Simulation summary

Compound  Symmetry  Case  Functional  Remark  Result
SiH2F adsorbed on Si/Ti-terminated Ti5Si3(0001)  -  -  r²SCAN+rVV10//rev-vdW-DF2  the same calculation in rev-vdW-DF2 missed its lab check; run without spin, with rev-vdW-DF2's change with spin added; the program warned about an electronic state  formation energy relative to HF(g), SiH4(g) and H2(g) -3.40 eV
polar orthorhombic (Pca21) HfO2 with Ca on 3.12% of the cation sites and compensating vacancies on 1.56% of the O sites  -  (111) film at -2% biaxial strain, one quasi-random Hf31CaO63 cell, single domain, axis 1 the long one and 3 along the polarization as counted from fluorite  LDA  not checked against measurements  elastic modulus C11 450 GPa; elastic modulus C22 414 GPa; elastic modulus C33 394 GPa; elastic modulus C23 145 GPa; elastic modulus C13 155 GPa; elastic modulus C12 193 GPa
gaseous ZnEt(NHMe)  -  name: ethyl(methylamido)zinc  ωB97M-V//ωB97X-D3(BJ)  not checked against measurements  IP_vert 8.01 eV; IE_ad 7.77 eV
a-Al2O3 with a surface OH coverage of 7.2 per nm²  -  reaction O-H* + WCl5 → O-WCl4* + HCl at a full inhibitor layer of acetic acid (bound by AcOH + OH* → C2H3O2* + H2O; 5.4 per nm²), less one molecule per cell,, lateral cell area: 1.11 nm²  optB88-vdW//r²SCAN+rVV10  not checked against measurements; from a constrained structure, not a true saddle; one patch of a glass that a learned potential made; the reference layer relaxed to a lower form; the slab has a lower form  transition-state energy relative to the separated reactants 1.37 eV; activation barrier relative to the adsorbed state 3.07 eV; ETS(inhibited) − ETS(uninhibited), each at its best site 2.77 eV
bcc Mo(001) / fcc Rh(001) junction  -  listed bottom to top, common cell with 10:13 surface unit cells, peak strain 1.4%, successive crystals' close-packed directions rotated 15°  PBEsol + Landauer transport  the same calculation in r2SCAN missed its lab check; an idealized interface  resistance-area product 1.25 fΩ m²; electron reflection coefficient R (mean), bottom Mo side incidence 58.3 %; ⟨R⟩ for electrons impinging from the top Rh lead 76.7 %; specific Landauer conductance (per unit area) 0.5400 ×10¹⁵ S/m²
nickel monosilicide (NiSi)  Pnma  diffusion of interstitial chlorine, Cl on the Si site with that atom kicked out in the ground state, along the fastest diffusion direction, [010], at 1 bar Cl2, assuming a dilute solution and no compound formation  RPBE + harmonic transition-state theory on rescaled r²SCAN geometries and vibrations  not checked against measurements; the small cell strains the interstitial, raising its energy; the small cell strains the saddle, raising its energy; one saddle of the network is mostly a move of host atoms, with an assumed prefactor; an unconverged hop may be higher; a lower path may have been missed; reaching this path from the most stable site may cost more  common logarithm of the permeability coefficient in atoms per metre per second at 100 °C -64.3; common logarithm of the permeability coefficient in atoms per metre per second at 400 °C -27.8; common logarithm of the permeability coefficient in atoms per metre per second at 800 °C -10.7
single arsenic atom substituted into the tungsten lattice 3.1 Å beneath the (100) face  -  -  RPBE on rescaled rev-vdW-DF2 geometries  the same calculation in rev-vdW-DF2 missed its lab check on pure metals  substitution energy E_sub with AsH3 gas minus 3/2 H2 as the As reservoir and solid W as the W reservoir 1.28 eV; segregation energy relative to the equivalent site 4.6 Å below the surface (negative if this site is favored) -0.54 eV
SiH4 adsorbed on bare anatase TiO2(001)  -  coverage 0.78 per nm², reacted: split into SiH3 (on O) and H (on Ti), 1 Si-H bond opened  r²SCAN+rVV10  not checked against measurements; the real surface's reconstruction is left out; other products may be lower  reactive chemisorption energy, gas-phase reference (negative = exothermic) -1.44 eV
one In atom on free-standing monolayer InSe with one Se vacancy in the upper face  -  -  HSE06+rVV10 on r²SCAN+rVV10 geometries  the same calculation in r2SCAN+rVV10 missed its lab check  E_sheet + E_free atom − E_sheet+atom at the most stable site 2.00 eV; relative energy of the permeation transition state (reference: isolated atom) -0.48 eV; most favourable site energy, adatom on the perfect sheet taken as zero -0.87 eV; relative energy of the pass-through transition state (zero: adatom on pristine sheet) 0.65 eV
Co substituted for Al at the (211) twin boundary of θ-phase CuAl2  -  substitutional at the most compressed Al site, one solute per 0.74 nm²  r2SCAN  not checked against measurements  segregation energy E_seg (zero: solute substituting in bulk CuAl2, negative: bound) -0.72 eV
the product complex of the gas-phase ligand exchange Co(CH2CHCH2)(CO)3 + AlH3 → CoH(CO)3 + AlH2(CH2CHCH2)  -  singlet  PW6B95-D3(BJ)//ωB97X-D3(BJ)  not checked against measurements  enthalpy change from the free reactants at 298 K -98.1 kJ mol⁻¹
adlayer of iPr-dad on Co/Si-terminated CoSi2(110)  -  1.62 nm² cell, iPr-dad: 1,4-diisopropyl-1,4-diazabutadiene  rev-vdW-DF2  not checked against measurements  mean adsorption energy per adsorbate at 0.6 per nm² (negative values mean binding) -2.69 eV; mean adsorption energy per adsorbate at 1.2 per nm² (negative values mean binding) -2.69 eV; mean adsorption energy per adsorbate at 1.9 per nm² (negative values mean binding) -2.32 eV; mean adsorption energy per adsorbate at 2.5 per nm² (negative values mean binding) -1.48 eV
wurtzite indium mononitride  P63mc  interstitial hydrogen (H_{i}), q = +1  PBEsol  from a small supercell, whose images affect the defect strongly  nearest-neighbor H–N distance 1.05 angstrom; H–In distance to the 3 nearest In neighbors 2.28 angstrom; hydrogen–nitrogen separation for the 2nd to 3rd closest neighbouring nitrogen atoms 2.61 angstrom
Li and Al co-doped wurtzite ZnO (4.17% and 4.17% of cation sites, respectively)  -  fully relaxed, single Zn44Li2Al2O48 SQS  r²SCAN+rVV10  -  effective coordination of O atoms 3.9; average length of bonds to O 1.953 angstrom
HI adsorbed on the clean Ir(111) surface  -  coverage 0.98 per nm², reacted: split into I (on Ir) and H (on Ir), 1 I-H bond opened  rev-vdW-DF2  the same calculation in r2SCAN+rVV10 missed its lab check; other products may be lower  reactive chemisorption energy, gas-phase reference (negative = exothermic) -2.37 eV
a-InGaZnO4 model prepared by cooling at 270 K/ps  -  O atom (bonded to 1 In and 3 Zn; 3.32 Å from the defect) at an O vacancy (charge 0; the missing O was bonded to 1 In, 1 Ga and 2 Zn; nearest metals Ga at 1.5 Å, In at 1.9 Å, Zn at 2.2 Å, Zn at 2.5 Å and In at 3.5 Å)  r2SCAN  not checked against measurements; a learned potential made the glass; with the core hole its sign may differ  initial-state O 1s core-level shift (CLS) from the mean O binding energy in the defect-free film -0.17 eV; initial-state contribution to the O 1s binding energy shift, referenced to the same atom with no defect present 0.03 eV
Sc-doped wurtzite GaN with Sc on 25% of cation sites, filling adjacent (0001) planes one after another  -  no external stress, supercell composition Ga36Sc12N48  r2SCAN  not checked against measurements  clamped static relative permittivity perpendicular to the c axis 10.81; εzz (static, z ∥ c) at constant strain 11.46
aqueous cleavage of the Si-N bond of SiF3-NHSiH3 (a cluster model of silicon nitride) by water (helped by acetic acid)  -  explicit solvation by 3 further H2O, 1 mol dm⁻³ etchant, by an associative mechanism  ωB97M-V/SMD//B3LYP-D4  this method missed its lab check; no saddle was found, so a constrained structure stands in for it  electronic energy of TS1 (Si–O bond formation) relative to the isolated reactants -29.2 kJ mol⁻¹; electronic energy ΔE of transition state 4 (Si–N bond rupture) referenced to the free reactants -48.9 kJ mol⁻¹
splitting of surface-bound SiI3N(C(CH3)(NCH(CH3)2))(CH(CH3)2) into surface-bound SiI3 and N,N'-diisopropylacetamidinate fragments on the Si-terminated (111) face of NiSi2  -  iPr-amd: N,N'-diisopropylacetamidinate  harmonic transition-state theory on optB88-vdW//rev-vdW-DF2  the same calculation in rev-vdW-DF2 missed its lab check on barriers  log₁₀(k_−1/s⁻¹), reverse step, per site with θ = 1 for each reacting adsorbate, T = 300 °C -15.9; common logarithm of the reaction probability per molecule striking the surface from the gas at 300 °C -15.2
(0001) surface of rhenium carrying 5.7 Cl per nm² on the terrace  -  etch step *ReCl4 + *Cl → ReCl5(g) (the Re is an adatom, and takes Cl from the terrace), lateral cell area of 1.05 nm²  r²SCAN+rVV10  not checked against measurements; a structure isn't fully relaxed; the saddle may be that of another motion  reverse barrier height referenced to the adsorbed products 0.20 eV
Ta in place of one Si atom 3.0 Å below the Co/Si-terminated CoSi(100) surface  -  -  rev-vdW-DF2  -  perpendicular height of tantalum measured from the outermost atoms of the clean surface -2.91 angstrom; displacement Δr of Ta from its nominal lattice site 0.08 angstrom; nearest-neighbor Ta–Co distance 2.44 angstrom; nearest-neighbor Ta–Si distance 2.70 angstrom; net Bader charge of Ta 1.16 e; max. host atom displacement 0.24 angstrom
product complex for the gas-phase ligand-exchange reaction RuF5 + BH3 → RuHF4 + BH2F  -  S = 3/2  PW6B95-D3(BJ)//ωB97X-D3(BJ)  not checked against measurements  enthalpy change from the free reactants at 298 K -250.8 kJ mol⁻¹
clean Rh(111)  -  C atom (bonded to 2 C and N, and to Rh of the surface) of intact adsorbed aniline, coverage = 1.01/nm2  r²SCAN on r²SCAN+rVV10 geometries  -  ground-state QTAIM charge of C 0.25 e; C Bader charge (core-hole state, incl. hole charge) -0.81 e; number of electrons gained by the adsorbate on core-hole formation from Bader analysis, which overestimates the charge transfer 0.90
clean Mo(110)  -  C atom (bonded to 2 C, and to 3 Mo of the surface; one of 2 alike) of intact adsorbed 3-hexyne, coverage = 0.89/nm2  r²SCAN+rVV10  -  smallest bonded C–C distance 1.41 angstrom; maximum C–C bond length 1.51 angstrom; shortest adsorbate–surface C–Mo distance 2.14 angstrom; largest C(adsorbate)–Mo(surface) bond distance 2.32 angstrom; height above the topmost non-hydrogen atom of the adsorbate-free surface 1.6 angstrom
gas-phase fragmentation of CF3CH2OCF2CHF2 into separated CF3CH2⁺ (isomerized) and CHF2CF2O⁻ ions by inelastic electron scattering  -  parent molecule: 1,1,2,2-tetrafluoroethyl 2,2,2-trifluoroethyl ether  PBE0-D3(BJ)//ωB97X-D3(BJ)  not checked against measurements  thermodynamic energy threshold E_thr at 0 K 8.57 eV
Ca and V co-doped wurtzite AlN (8.33% and 4.17% of cation sites, respectively)  -  zero pressure, single Al42Ca4V2N48 SQS realization, uniform (no nucleation or domain walls) switching through the layered hexagonal structure  r²SCAN+rVV10  not checked against measurements  polarization switching barrier 188.3 meV per formula unit; energy of the polarization-reversed state with respect to the starting state, for a fixed dopant arrangement 4.2 meV per formula unit; switched charge density along c divided by two (Ps) 126.9 μC/cm²
cyclo[CCCH2CHCHCHCHCH]* → CH2CHCHCHCHCHCC* on Cu(111)  -  -  rev-vdW-DF2  -  r‡(C–C), breaking bond 2.36 angstrom; modulus of the imaginary harmonic frequency of the transition structure on a rigid slab 173 cm^-1; net charge on the adsorbate at the saddle point (Bader partitioning) -0.54 e; zero-point energy correction to the forward activation energy -0.04 eV
neutral In atom interacting with a neutral Tl atom in vacuum  -  energetically most favorable electronic state identified  scalar-relativistic r²SCAN  -  E(HOMO) at a distance of 1.5 Å -5.51 eV; E(HOMO) at a distance of 1.6 Å -5.26 eV; E(HOMO) at a distance of 1.8 Å -4.91 eV; E(HOMO) at a distance of 2 Å -4.64 eV; E(HOMO) at a distance of 2.2 Å -4.40 eV; E(HOMO) at a distance of 2.4 Å -4.20 eV
gas-phase ion-pair dissociation e⁻ + TaFCl → TaF⁺ + Cl⁻ + e⁻  -  -  ωB97M-V//ωB97X-D3(BJ)  not checked against measurements; a ground state's spin is unsure  thermodynamic energy threshold E_thr at 0 K 8.98 eV
gaseous ZrOCl2  -  name: dichlorooxozirconium  ωB97M-V//ωB97X-D3(BJ)  -  energy of the relaxed cation relative to the cation at the neutral geometry -0.79 eV; E(anion, optimized) − E(anion, neutral geometry) -0.16 eV
an O vacancy holding one H in amorphous In-Ga oxide (In:Ga = 1:5)  -  charge +1, with H bonded to Ga at 1.58 Å, Ga at 1.75 Å, and 2.37 Å from the nearest O  r2SCAN  a learned potential made the glass; this method's wavenumbers just missed their lab check  largest harmonic wavenumber of the hydrogen vibrations 1911 cm^-1; H Bader charge -0.42 e
polar Pca2_1 ZrO2(001) slab between two WSi2(110) electrodes held at the same potential  -  8 cation planes thick, tetragonal WSi2 strained to fit the film, abrupt single-domain model, polarization counted from cubic fluorite, planes counted from the interface that the polarization points away from  r²SCAN+rVV10  not checked against measurements; the electrode is strained by up to 7.2%  out-of-plane polar offset Δz(cation–anion) at cation plane 2 0.33 angstrom; out-of-plane polar offset Δz(cation–anion) at cation plane 3 0.34 angstrom; out-of-plane polar offset Δz(cation–anion) at cation plane 4 0.34 angstrom; out-of-plane polar offset Δz(cation–anion) at cation plane 5 0.35 angstrom; out-of-plane polar offset Δz(cation–anion) at cation plane 6 0.36 angstrom; out-of-plane polar offset Δz(cation–anion) at cation plane 7 0.37 angstrom